First-principles data

Task: estimate the harmonic transition-state theory on r²SCAN+rVV10//rev-vdW-DF2 result for the surface reaction Al(C₂H₅)Cl_ads → AlCl_ads + C₂H₅_ads at the Al/Co-terminated (110) surface of CoAl (remark: the same calculation in rev-vdW-DF2 missed its lab check on barriers; the slab's lower magnetic state isn't used).
Answer: base-10 logarithm of the forward reaction rate constant in s⁻¹ at 200 °C 8.3, base-10 logarithm of the forward reaction rate constant in s⁻¹ at 300 °C 8.8, base-10 logarithm of the forward reaction rate constant in s⁻¹ at 400 °C 9.2 and log10(k_rev/s⁻¹) at 300 °C, per site at unit coverages 6.7

Task: estimate the r²SCAN+rVV10 result for wurtzite AlN alloyed with Zn and W at 25% and 8.33% of the cation sites, respectively (stress-free, one quasi-random Al32Zn12W4N48 cell) (remark: the gap is narrow, which makes responses unsure).
Answer: average Born effective charge of Al perpendicular to the c axis 2.66 e, mean c-axis Born effective charge of Al 2.80 e, average Born effective charge of W perpendicular to the c axis 3.55 e, mean c-axis Born effective charge of W 4.21 e, average Born effective charge of Zn perpendicular to the c axis 1.87 e and mean c-axis Born effective charge of Zn 2.02 e

Q: What does CCSD(T)//ωB97X-D3(BJ) give for the gas-phase ligand exchange GeH4 + Zn(C2H5)2 → GeH3CH2CH3 + ZnH(C2H5) (remark: not checked against measurements; its basis overbinds saddles with such heavy atoms, so the barrier is probably too low)?
A: The enthalpy of the singlet transition state relative to the separated reactants at 298 K is 147.3 kJ mol⁻¹.

Q: What does r2SCAN give for Ta diffusion via vacancies in Si₃Ti₅ [P6₃/mcm] (on Ti's site, paired with a vacancy of Ti) (remark: not checked against measurements)?
A: The E_b(solute–vacancy), with E_b > 0 for attraction is 0.03 eV.

Task: estimate the B2GP-PLYP-D3(BJ)//ωB97X-D3(BJ) result for the gas-phase dissociation LaCl3(AsH3) → LaCl3 + AsH3 (remark: not checked against measurements).
Answer: energy required to break the bond at T = 0 K 0.75 eV

Q: What does ωB97X-D3(BJ) give for gaseous HfCp2(OMe) (name: bis(cyclopentadienyl)(methoxo)hafnium)?
A: The highest Hirshfeld spin population on one cyclopentadienyl ligand is 0.13 and the Hirshfeld spin pop. on OMe is 0.01.

Q: What does r2SCAN give for ZnO:Ga (P6_3mc, N_Ga = 8.8×10²⁰ cm⁻³, substitutional on 2.08% of the Zn sublattice) (periodic array of neutral dopants, at the undoped r2SCAN lattice, no spin-orbit coupling) (remark: the same calculation in HSE06 missed its lab check)?
A: The E_F − E_VBM is 2.250 eV, the doping-induced increase in optical bandgap is 1.134 eV, the electron optical effective mass is 0.437 m_0 and the unscreened plasma energy ħω_p is 1.67 eV.

Task: estimate the r2SCAN result for interstitial Na in amorphous SiO₂ (charge +1, mean over cells' lowest sites) (remark: a learned potential made the glass).
Answer: net atomic charge of Na from Bader analysis 0.92 e and total magnetization 0 μB

Q: What does DD-RSH-CAM give for Sb substituting for Se in 2H-MoSe₂ (remark: may be too deep; this method missed its lab check)?
A: The acceptor ionization energy (0/1-) is 0.18 eV and the charge-state transition level (0/1-) under the CBM is 1.20 eV.

Task: estimate the PBEsol result for antipolar orthorhombic (Pbca) Hf0.5Zr0.5O2 with In on 12.5% of the cation sites and compensating vacancies on 3.12% of the O sites (stress-free, one quasi-random Hf14Zr14In4O62 cell) (remark: not checked against measurements).
Answer: energy relative to the polar orthorhombic Pca2_1 phase -8.4 meV per formula unit

Task: estimate the PBEsol result for Al₀.₆₇Sc₀.₃₃N (wurtzite), B content 16.7% of cation sites (stress-free, one quasi-random Al24Sc16B8N48 cell).
Answer: longitudinal acoustic velocity along c (open circuit) 8.22 km/s

Q: What does r2SCAN give for an O atom (bonded to 1 In, 1 Ga and 1 Zn; 1.77 Å from the defect) at interstitial H (charge -1; as a hydroxyl; nearest metals Zn at 2.4 Å, Zn at 2.5 Å, In at 2.6 Å, In at 2.8 Å and In at 3.0 Å) in amorphous In-Ga-Zn oxide (In:Ga:Zn = 2:1:1) (remark: not checked against measurements; a learned potential made the glass; metals trap two of the electrons, and in HSE06 such forms are almost never as stable as charge +1; without the cell's charged background, about 0.2 eV higher per unit of positive charge; with the core hole its sign may differ)?
A: The initial-state O 1s core-level binding energy shift relative to the O average in the defect-free film is 0.08 eV and the initial-state O 1s core-level binding energy shift relative to the same atom in the defect-free structure is 0.15 eV.

Task: estimate the PBEsol (partly with r²SCAN force constants) + T-matrix and Boltzmann transport result for Ge substituting for Si in 3C-CSi [F4̄3m] (neutral) (remark: the same calculation in r2SCAN missed its lab check; may not be converged in the phonon mesh).
Answer: defect concentration at which κ_latt(300 K) is 10% below its defect-free value 4.9e+18 cm^-3 and defect concentration at which κ_latt(300 K) is 50% below its defect-free value 1e+20 cm^-3

Q: What does r²SCAN-D4//PBE0-D3(BJ) give for the gas-phase reaction SiH3(OCH2CF3) → SiH2 + CF3CH2OH (remark: not checked against measurements)?
A: The 298 K reaction enthalpy is 325.1 kJ mol⁻¹.

Q: What does rev-vdW-DF2//r²SCAN+rVV10 give for OH on amorphous SiO₂ with 4.1 Si-CH₃ groups/nm² (coverage 0.69 per nm², intact) (remark: not checked against measurements; one small patch, and a learned potential made the glass; at best metastable, as a reacted form is lower in r2SCAN+rVV10; a bond of the surface opens)?
A: The adsorption energy (negative if bound) is -1.48 eV.

Q: What does RPBE//rev-vdW-DF2 give for splitting of Mo(CO)₂* into Mo(CO)* and CO* on the (321) face of molybdenum with preadsorbed nitrogen at 10.8 × 10¹⁴ cm⁻² (1.11 nm² cell) (remark: the layer has a lower arrangement that the search missed; the surface itself rearranges; the layer rearranges into a higher form than its reference, and a lower one may exist; the search may have missed a lower arrangement of the layer; only an estimate, as no saddle converged)?
A: The ΔΔE_TS (covered − clean, each vs. gas phase) is 1.14 eV.

Q: What does r2SCAN give for 3C-SiC (space group F-43m) doped with 3.0×10²¹ cm⁻³ B occupying 6.25% of the Si sites (periodic array of neutral dopants, at the undoped r2SCAN lattice, no spin-orbit coupling) (remark: the same calculation in HSE06 missed its lab check)?
A: The theoretical change in E_g on adding as many holes to the undoped host in jellium is 0.077 eV, the optical mass m_opt with the acceptors replaced by host atoms and jellium at the same hole count is 0.740 m_0 and the unscreened plasma frequency ħω_p (undoped host, same hole density, compensating jellium) is 2.37 eV.

Q: What does DD-r²SCAN give for O on N's site in wurtzite AlN [P63mc] (in its lowest form at each charge) (remark: not checked against measurements)?
A: The relaxation volume ΔV_rel of the +1 charge state, Fermi energy at the valence band edge is -0.9 Å^3, the relaxation volume in charge state +1 with the Fermi level at the conduction band minimum is 6.1 Å^3, the ∂E^f/∂ε_biax, (001) plane, tensile ε > 0, q = +1, E_F = VBM is 116 meV/% and the strain sensitivity of the charged-state formation energy at the VBM, q = +1, uniaxial tensile stress along [100], signed per unit tensile strain is 41 meV/%.

Q: What does LAK on r²SCAN geometries give for SiGe:Tl (F-43m, [Tl] = 1.5×10²¹ cm⁻³, 6.25% of the Ge sublattice) (ordered alloy, periodic array of neutral dopants, at the undoped r2SCAN lattice, no spin-orbit coupling) (remark: not checked against measurements)?
A: The Fermi energy below the valence band edge for jellium doping of the pure host to the same hole density is 0.440 eV.

Q: What does r²SCAN+rVV10 give for Ce-doped monoclinic HfO₂ (P21/c) with 6.25% of cation sites substituted (clamped to the polar phase's (111) plane at 0% biaxial strain, in its own lowest orientation, one quasi-random Hf30Ce2O64 cell) (remark: the monoclinic phase is strongly distorted)?
A: The cell volume normalised by the number of cation sites is 35.32 Å^3 and the mean in-plane stress (tensile positive) is 2.3 GPa.

Q: What does r2SCAN give for a Zn atom (neighbours O at 1.92, 1.98, 1.99 and 2.05 Å; H at 1.79 Å; nearest metal Ga at 2.96 Å; 1.79 Å from the defect) at interstitial H (charge 0; as H on metal; nearest metals Zn at 1.8 Å, Zn at 1.9 Å, Zn at 2.2 Å, Zn at 2.6 Å and Zn at 2.8 Å) in amorphous gallium zinc oxide with an atomic Ga:Zn ratio of 1:1 (remark: a learned potential made the glass; the structure isn't a minimum in HSE06; this form is never the stable one in HSE06)?
A: The s-channel spin population in the atom's projector augmented-wave sphere is -0.009 electrons, the p-orbital spin population in the atom's PAW sphere is -0.001 electrons and the d component of the site-projected spin magnetisation (PAW sphere) is 0.083 electrons.

Task: estimate the LAK on r²SCAN geometries result for an O atom (bonded to 2 In and 2 Zn at 1.98 to 2.29 Å) in a-InGaZnO₄ (cooling rate 3 K/ps) (defect-free, quenched sample 8) (remark: such values missed their lab check; a learned potential made the glass).
Answer: electric quadrupole coupling constant C_Q of the O-17 nucleus 1.47 MHz

Q: What does transition-state theory on r²SCAN+rVV10 give for the reaction RuO4 → RuO3* + O* at a full inhibitor layer of ethanol (bound by EtOH → C2H5O* + ½ H2; 4.7 per nm²) on bare Cu(111) surface (1.48 nm² cell, gas at 10 Pa) (remark: not checked against measurements; from a constrained structure, not a true saddle; the inhibitors move aside, over an unknown barrier; the product can fall back, so it assumes a further step that takes 1 s; with estimated vibrations)?
A: The log10 of the net rate per site in s⁻¹ at 150 °C, ignoring competing reactions is -2.2, the log10 of the net rate per site in s⁻¹ at 250 °C, ignoring competing reactions is -1.6 and the log10 of the net rate per site in s⁻¹ at 350 °C, ignoring competing reactions is -1.2.

Q: What does LDA give for wurtzite AlN with Ca on 4.17% of the cation sites and Ti on 4.17% of the cation sites (stress-free, one quasi-random Al44Ca2Ti2N48 cell, uniform polarization reversal through the layered hexagonal structure) (remark: the same calculation in r2SCAN+rVV10 missed its lab check; real films switch at far lower fields)?
A: The forward intrinsic coercive field (maximum-slope estimate from the switching path) is 23.7 MV/cm and the intrinsic coercive field from the maximum slope of the switching path, backward is 23.6 MV/cm.